Simulation summary

r²SCAN gives Sn_In near the a-Al2O3/a-In3GaZn2O8 interface (0.0 Å from interface 1 in a-Al2O3, coordinated by 5 O) (remark: one site in one model; shallow levels aren't counted) a stable charge across the gap of amorphous In3GaZn2O8 of 1 e.

HSE06 predicts that near-interfacial Zn_i defect in an a-HfO2/a-In3GaZn2O8 stack (2.7 Å into the amorphous In3GaZn2O8 from interface 2, bonded to 4 O at charge +2) (remark: one site in one model; shallow levels aren't counted) has a stable charge across the gap of amorphous In3GaZn2O8 of 2 e.